DFT results

We ran DFT (PBEsol) on the (10-10) facet of hexagonal Y3CoAl3Sn2 (#189) (18.6 Å thin film) and found that its surface formation energy is 1.1 J/m2.
We ran HSE06 hybrid DFT on the (010) facet of monoclinic In2Ga3P4As (#8) (4.0 Å thin film) and found that its surface formation energy is 0.5 J/m2.
When the (010) facet of orthorhombic lithium aluminum selenide (LiAlSe2) (#33) (8.3 Å thin film) is calculated with optB88-vdW (remark: doubtful: it includes the strain energy of another functional's geometry), the surface formation energy is 0.6 J/m2.
When the (11-20) facet of hexagonal HfTiN2 (#194) (7.7 Å thin film) is calculated with DFT (PBEsol), the surface formation energy is 2.9 J/m2.
We ran SevenNet-0 (machine-learned potential) on the (001) facet of monoclinic Pt5Ni7 (#12) (5.5 Å thin film) and found that its surface formation energy is 2.4 J/m2.
When the (100) surface of CuIn2PSe2 (I-4m2) (6.2 Å film) is calculated with DFT (PBEsol), the surface formation energy is 0.6 J/m2.
When the (010) facet of monoclinic Nb2TiC3 (#12) (4.7 Å thin film) is calculated with DFT (PBEsol), the surface formation energy is 3.7 J/m2.
We ran r2SCAN meta-GGA on the (0001) surface of MnFe3 (P63/mmc) (9.7 Å film) and found that its surface formation energy is 2.0 J/m2.
When the (001) surface of Ca2Pd6Ga (C2/m) (17.6 Å film) is calculated with MS-PBEl (remark: doubtful: it includes the strain energy of another functional's geometry), the surface formation energy is 0.9 J/m2.
We ran HSE06 hybrid DFT on the (110) facet of tetragonal Ta2Nb5 (#139) (9.3 Å thin film) (remark: doubtful: it includes the strain energy of another functional's geometry) and found that its surface formation energy is 2.3 J/m2.
When the (10-10) facet of trigonal Mg3RhCu2 (#164) (7.6 Å thin film) is calculated with r2SCAN meta-GGA, the surface formation energy is 1.3 J/m2.
When the (100) facet of orthorhombic FeCo3Pd3 (#44) (4.0 Å thin film) is calculated with r2SCAN meta-GGA (remark: doubtful: it includes the strain energy of another functional's geometry), the surface formation energy is 2.0 J/m2.